DFT results

gaseous [Ca(OMe)2]2 / PBE0-D3(BJ) / d_min(Ca-O), central atom to ligand: 2.017 Å / largest Ca-O separation between central Ca and a ligand O: 2.231 Å / intrinsic atomic orbital charge on the central Ca: 1.86 e / central-atom Ca charge from Bader charge analysis: 1.62 e / interatomic distance between the two central atoms: 3.372 Å
gaseous Ca(O2CH)2⁻, doublet, anion of: bis(formato)calcium / ωB97X-D3(BJ) / length of the shortest bond between central Ca and ligand O: 2.365 Å / longest centre–ligand distance r_max(Ca–O): 2.379 Å / minimum O-Ca-O angle: 56 degrees / maximum bond angle θ(O-Ca-O): 137 degrees